PBEsol on r2SCAN geometries gives vacancy-mediated Al diffusion in CMo2 (Pbcn) (replacing molybdenum, paired with a molybdenum vacancy, with a < c < b) (remark: not checked against measurements; activation energies built on it missed their lab check) an activation energy for migration in the [101] direction of 2.73 eV, an in-plane (010) migration barrier, upper bound of 2.75 eV, an upper bound on the 3D migration barrier of 2.83 eV and an E_saddle,max (solute hops) − E_min (solute–vacancy pair) of 2.64 eV.
r²SCAN predicts that wurtzite AlN alloyed with In at 16.7% of the cation sites ((0001) film, -1% biaxial strain, one Al40In8N48 SQS, single-domain) (remark: not checked against measurements) has a piezoelectric coefficient e33 of 1.16 C/m2, a piezoelectric coefficient e31 of -0.64 C/m2, a piezoelectric coefficient e15 of -0.41 C/m2 and a substrate-clamped piezoelectric coefficient (e31,f) of -0.96 C/m2.
harmonic transition-state theory on optB88-vdW//rev-vdW-DF2 gives *CH2CCH + *O → *CHCCH + *OH on Mo(110) (remark: the same calculation in rev-vdW-DF2 missed its lab check on barriers) a log10 of the forward rate coefficient in s⁻¹ per surface site at 200 °C, for unit coverages of the reactants of -3.2, a log10 of the forward rate coefficient in s⁻¹ per surface site at 300 °C, for unit coverages of the reactants of -0.4, a log10 of the forward rate coefficient in s⁻¹ per surface site at 400 °C, for unit coverages of the reactants of 1.6 and a lg(k_rev/s⁻¹) at 300 °C, site-normalised, unit coverages of 7.0.
r2SCAN+rVV10//rev-vdW-DF2 gives atomic N on F-precovered Ru(0001) (7.9 F/nm²) (periodic surface cell of 1.02 square nanometres) (remark: the same calculation in rev-vdW-DF2 missed its lab check on clean surfaces) a formation energy ΔEf with respect to gaseous NH3 and H2 of 0.16 eV and a weakening of adsorption relative to the clean surface (positive if weaker) of 0.54 eV.
transition-state theory with Eckart tunneling on r2SCAN-D4//ωB97X-D3(BJ) predicts that TiF4 + Zn(C2H5)2 → Ti(C2H5)F3 + Zn(C2H5)F (gas-phase ligand exchange) (remark: not checked against measurements) has a log10(k∞/cm³ molecule⁻¹ s⁻¹) at 100 °C of -18.1, a log10(k∞/cm³ molecule⁻¹ s⁻¹) at 200 °C of -16.5, a log10(k∞/cm³ molecule⁻¹ s⁻¹) at 300 °C of -16.1 and a log10(k∞/cm³ molecule⁻¹ s⁻¹) at 400 °C of -15.9.
B2GP-PLYP-D3(BJ)//ωB97X-D3(BJ) gives ion-pair production in the gas phase (e + SiBrI2 → SiI2⁺ + Br⁻ + e) (remark: not checked against measurements) a reaction threshold energy from thermochemistry at 0 K of 7.66 eV.
r2SCAN with semicore states predicts that an O atom (bonded to 4 In at 2.14 to 2.31 Å) in amorphous InGaZnO4 of low density (5.24 g/cm³) (defect-free, quenched sample 6) (remark: such values missed their lab check; a learned potential made the glass) has a ¹⁷O QCC (C_Q) of 3.08 MHz.
rev-vdW-DF2 predicts that N2* dissociation to 2 N* on Rh(111) pre-covered with 11.9 F atoms/nm² (periodic surface cell of 1.01 square nanometres) (remark: the layer rearranges into a higher form than its reference, and a lower one may exist) has a stretched N–N distance of the dissociating bond in the transition state of 1.84 Å, a transition-state imaginary-mode wavenumber with immobile slab atoms, sign dropped of 492 cm⁻¹, a Bader charge on the adsorbate in the transition state (net) of -0.77 e and a ZPE(TS) − ZPE(reactant state) of -0.07 eV.
PBEsol ΔSCF on r2SCAN+rVV10 geometries predicts that a Ga atom (in C4H10Ga; bonded to 2 C, and to 2 O of the surface) of the adsorbed product of the step O-H* + GaEt3 → O-GaEt2* + C2H6 on SiO2(101) (α-cristobalite, single SiOH: 4.9 nm⁻²) (areal coverage of 0.61 per square nanometer) (remark: not checked against measurements; the product may have lower forms) has a core-level Ga 2p3/2 binding-energy shift (relative to Ga bonded to 3 C in gaseous GaEt3) of -0.09 eV.
rev-vdW-DF2 gives F in place of one Co atom 0.1 Å below the Co/Si-terminated CoSi(100) surface (F relaxes off the site) (remark: this method missed its lab check on pure metals; metastable, as the impurity lies lower away from the site) a segregation energy E_seg with respect to the same type of site at a depth of 4.3 Å (negative if this site is favoured) of -3.85 eV.
PBEsol + non-self-consistent spin-orbit coupling predicts that a free-standing (111) nanofilm (thickness 1.13 nm) of Pt (Fm-3m) (5 monolayers) has a N(EF) of 1.97 states/(eV atom).
r²SCAN predicts that chlorine incorporated in place of oxygen in an amorphous oxide of In, Ga and Zn in the atomic ratio 3:1:1 (O site, first-shell In at 2.10, 2.18, 2.23 and 2.40 Å in the undefected cell) (remark: a learned potential made the glass; not checked against measurements; one site in one model) has an energy of reaction of ½Cl2 with the oxygen vacancy of charge 0 to give a filled site of charge +1 (Fermi level at the bottom of the conduction band, negative if energetically favourable) of -3.12 eV and an energy of reaction of ½Cl2 with the oxygen vacancy of charge +2 to give a filled site of charge +1 (Fermi level at the bottom of the conduction band, negative if energetically favourable) of -2.25 eV.
rev-vdW-DF2//r2SCAN+rVV10 predicts that the etch step (*Ge)(*Si)(*SiCl)GeCl + HCl(g) → (*Ge)(*SiCl)GeCl2 + *SiH (HCl breaking the Ge-Si back bond) on (2×1)-reconstructed Si0.5Ge0.5(100) surface with each dimer atom terminated by one chlorine atom (at the Ge that starts bonded to Cl at 2.16, Si at 2.41, Si at 2.47 and Ge at 2.44 Å, whose 2.41 Å bond breaks, 1.22 nm² cell) (remark: r2SCAN+rVV10 missed its lab check on barriers; a higher saddle may lie on the way; a lower path may exist; one random arrangement of the alloy; other bonds change too; the product probably lies well above its usual form) has a reverse activation barrier of 0.74 eV.
HSE predicts that O substituting for C complexed with a C monovacancy in 4H-CSi (P63mc) (4H polytype, charge -1, spin 1/2, on the hexagonal site of C and the quasi-cubic site of C, about Cs symmetry, nucleus: Si with 3 C at 1.89 to 1.94 Å and 1 Si at 2.30 Å, 2.3 Å from the atom with the most spin) (remark: the isotropic part lacks core polarization) has a weakest principal silicon-29 hyperfine coupling of 21.8 MHz, a ²⁹Si principal hyperfine coupling constant (intermediate in magnitude) of 24.6 MHz and a ²⁹Si A-tensor eigenvalue of greatest magnitude of 28.4 MHz.
harmonic transition-state theory on optB88-vdW//rev-vdW-DF2 predicts that the reaction MoO2Br* → MoO2* + Br* on Si-terminated hexagonal MoSi2(10-11) (remark: the same calculation in rev-vdW-DF2 missed its lab check on barriers) has a log10 k_fwd (s⁻¹) at 200 °C of 6.1, a log10 k_fwd (s⁻¹) at 300 °C of 7.2 and a log10 k_fwd (s⁻¹) at 400 °C of 7.9.
ωB97M-V//ωB97X-D3(BJ) gives the gas-phase reaction e + BCl(NH2)2 → NH2⁺ + BCl(NH2) + 2e (remark: not checked against measurements) a reaction threshold energy from thermochemistry at 0 K of 16.70 eV.
r²SCAN predicts that the self-trapped-hole peroxide state (q = +2) in a-In-Ga-Zn-O with In:Ga:Zn = 1:1:4 (on atoms at most a few Å from an O site at the VB maximum, starting Zn–O bond distances 1.87/1.94/1.96 Å) (remark: a learned potential made the glass; not checked against measurements, and a related check on crystals missed; one site in one model) has a (+2/0) CTL below the CBM of 1.21 eV and a (+2/0) CTL above the VBM of 0.05 eV.
r2SCAN + a Boltzmann size-effect model predicts that L12 NbZn3 (no grain boundaries, completely diffuse surface scattering, orientation average) (remark: not checked against measurements; its bulk resistivity comes from a calculation that missed its lab check) has a thin-film resistivity at 295 K and 5 nm thickness of 25.5 micro-ohm cm, a thin-film resistivity at 295 K and 10 nm thickness of 18.7 micro-ohm cm, a thin-film resistivity at 295 K and 20 nm thickness of 15.1 micro-ohm cm and a thin-film resistivity at 295 K and 50 nm thickness of 12.8 micro-ohm cm.
LDA gives P21/c monoclinic ZrO2 with cation-site Ga (3.12%) and anion-site F (1.56%) (unstressed, disorder represented by a single Zr31GaO63F quasirandom cell) a mean static k value at fixed strain of 19.2, an ε_min^S (static, smallest principal value) of 15.8, an intermediate principal low-frequency dielectric constant at constant strain, ionic plus electronic of 20.2 and a greatest principal value of the static relative permittivity tensor at zero strain change of 21.7.
transition-state theory on rev-vdW-DF2//r2SCAN+rVV10 predicts that bis(ethylcyclopentadienyl)ruthenium adsorbed on a full inhibitor layer of methanesulfonic acid (bound by MeSO3H + NH2* → CH3SO3* + NH3; 3.4 per nm²) on amorphous Si3N4 with 4.3 NH2 and 4.3 NH per nm² (1.16 nm² cell) (remark: not checked against measurements; one patch of a glass that a learned potential made; the slab has a lower form; with estimated vibrations) has an Ea(molecular desorption, 250 °C) in the Arrhenius rate law of 0.57 eV, a lg(k_des/s⁻¹), molecular desorption, T = 150 °C of 11.4 and a lg(k_des/s⁻¹), molecular desorption, T = 250 °C of 12.8.
ωB97M-V//r2SCAN+rVV10 gives Hf(NEtMe)4 adsorbed on hydroxylated monoclinic ZrO2(-111), with 4.5 bridging OH per nm² (coverage 0.75 per nm², reacted: HfC12H33N4 (with H from the surface, on O and Zr)) (remark: not checked against measurements; other products may be lower) a reactive adsorption energy relative to the gas-phase molecule (negative = exothermic) of -2.81 eV.
transition-state theory on HSE06-D3(BJ)//r2SCAN+rVV10 gives MoCl5 adsorbed on a full inhibitor layer of butylphosphonic acid (bound by BuPO3H2 + OH* → PC4H10O3* + H2O; 1.4 per nm²), less one molecule per cell, on amorphous WO3 surface bearing 4.1 OH groups per square nanometer, a model of the native oxide on W metal (1.46 nm² periodic slab model) (remark: not checked against measurements; one patch of a glass that a learned potential made; with estimated vibrations) an Ea(molecular desorption, 400 °C) in the Arrhenius rate law of 1.31 eV, a lg(k_des/s⁻¹), molecular desorption, T = 250 °C of 5.2, a lg(k_des/s⁻¹), molecular desorption, T = 400 °C of 8.1 and a lg(k_des/s⁻¹), molecular desorption, T = 550 °C of 9.9.
DD-RSH-CAM gives C substituting for Ga in GaP (remark: a charge may not be stable; this method missed its lab check) a lowest stable net charge of -2 e.
PBE0-D3(BJ)//ωB97X-D3(BJ) gives the gas-phase ion-pair formation e⁻ + AlMe(NEt2) → AlMe⁺ + NEt2⁻ + e⁻ (remark: not checked against measurements) a reaction threshold energy from thermochemistry at 0 K of 9.42 eV.
RPBE//r2SCAN+rVV10 predicts that the reaction Si3H8(g) + H* → SiH3* + Si2H6(g) (exchange with a surface group; the two bonds swap partners) at a surface Ge atom on H-covered Ge(111) (1.25 nm² simulation cell) (remark: not checked against measurements) has a barrier height referenced to the adsorbed state of 2.16 eV, an ETS relative to separated reactants of 2.42 eV, an Eb,rev referenced to the adsorbed products of 2.43 eV and an Ea,overall incl. desorption (largest energy increase from any state to a later one) of 2.42 eV.
rev-vdW-DF2 gives an adlayer of Me-amd on Ni-terminated δ-Ni2Si(100) (axes b < a < c) (1.57 nm² cell, Me-amd: N,N'-dimethylacetamidinate) a Φ(θ = 0.6 nm⁻²) of 4.09 eV, a layer-averaged Bader charge of the adsorbates at a surface density of 0.6 nm⁻² of -0.62 e, a Φ(θ = 1.3 nm⁻²) of 3.53 eV, a layer-averaged Bader charge of the adsorbates at a surface density of 1.3 nm⁻² of -0.66 e, a Φ(θ = 1.9 nm⁻²) of 3.14 eV and a layer-averaged Bader charge of the adsorbates at a surface density of 1.9 nm⁻² of -0.68 e.
optB88-vdW on rev-vdW-DF2 geometries predicts that an ordered monolayer of the alkene C14H25F3 (Si-H* + R-CH=CH2 → Si-CH2CH2R*, R = 12,12,12-trifluorododecyl) on H–Si(111) (one H on each surface Si) (remark: this kind of calculation missed its lab check) has a grafting density that minimizes the energy per molecule (candidates 3.13 and 3.91) of 3.91 molecules/nm².
LAK on r2SCAN geometries predicts that SnO2 (P42/mnm) with F on 2.08% of the O sites (1.1×10²¹ cm⁻³) (periodic array of neutral dopants, at the undoped r2SCAN lattice, no spin-orbit coupling) (remark: the same calculation in HSE06 missed its lab check) has a Drude effective mass in the c direction of the dopant-free host with the same number of electrons in rigid bands of 0.358 m_0 and a basal-plane (⊥ c) electron conductivity mass of the pristine host under equivalent rigid-band n-type doping of 0.439 m_0.
r2SCAN with semicore states predicts that an O atom (bonded to 1 Ga and 3 Zn at 1.89 to 2.07 Å) in amorphous phase of In-Ga-Zn-O with 1:1:2 cation stoichiometry (quenched, defect-free, sample ID 5) (remark: such values missed their lab check; a learned potential made the glass) has a ¹⁷O QCC (C_Q) of -2.89 MHz.
scalar-relativistic r2SCAN gives a free pair of neutral sodium and strontium atoms (spin-polarized (unrestricted), lowest state found) a difference between the numbers of majority- and minority-spin electrons at 1.1 Å of 1, a difference between the numbers of majority- and minority-spin electrons at 1.2 Å of 1, a difference between the numbers of majority- and minority-spin electrons at 1.3 Å of 1, a difference between the numbers of majority- and minority-spin electrons at 1.4 Å of 1, a difference between the numbers of majority- and minority-spin electrons at 1.5 Å of 1 and a difference between the numbers of majority- and minority-spin electrons at 1.6 Å of 1.
r2SCAN + Boltzmann transport with a constant relaxation time predicts that D024 HfPd3 (P63/mmc) (r2SCAN structure) (remark: this method missed its lab check on Hall coefficients for a constant mean free path; a component's sign depends on the scattering that is assumed) has an ordinary Hall coefficient for B ∥ a and ωcτ ≪ 1 at 295 K (RH < 0 for electrons) of 8.36 ×10⁻¹⁰ m³/C, a low-field ordinary Hall coefficient RH at 295 K for B ∥ c of 29.1 ×10⁻¹⁰ m³/C and an ordinary RH at 295 K (low-field limit, directional average, negative if electron-like) of 15.3 ×10⁻¹⁰ m³/C.
GGA-PBEsol predicts that antipolar orthorhombic (Pbca) Hf0.5Zr0.5O2 with Si on 6.25% of the cation sites (clamped to the polar phase's (001) plane at -2% biaxial strain, in its own lowest orientation, one quasi-random Hf15Zr15Si2O64 cell) (remark: not checked against measurements) has an energy relative to the polar orthorhombic Pca2_1 film of -1.7 meV per formula unit.